Simulation summary

Formula	Space group	System	Functional	Result
LaYAu2Bi4 intermetallic	P4mm	uniaxially strained by -2% along [100]	PET-OMat-S (machine-learned potential)	energy difference ΔE with respect to the unstrained lattice 1.596 meV/atom; uniaxial stress (tension positive) -0.932 GPa
ordered Si0.5Ge0.5	Ama2	[001]–[010] shear strain: +1.5%	Tersoff (force field)	energy difference ΔE with respect to the unstrained lattice 1.026 meV/atom; τ_shear 1.030 GPa